Simulation summary

We ran MACE-MPA-0 (machine-learned potential) on RbLi2BiCl6 (11-20) (space group R-3) (13.1 Å thick film) (remark: doubtful: the cells may differ in a second way, such as a distortion that only some of them made, so their differences needn't come from the stated change) and found that its surface energy is 0.14 J/m². We ran optPBE-vdW on the (100) surface of HfRh2Al5 (space group I4/mmm) (6.1 Å film) (remark: doubtful: it includes the strain energy of another functional's geometry) and found that its surface energy is 1.85 J/m². When Ta2Sn (001) (space group I4/mmm) (9.0 Å thick film) is calculated with PET-OMAD-S (machine-learned potential), the surface energy is 3.29 J/m². We ran PBEsol on MgPd5Zn2 (100) (space group I4/mmm) (10.2 Å thick film) and found that its surface energy is 1.62 J/m².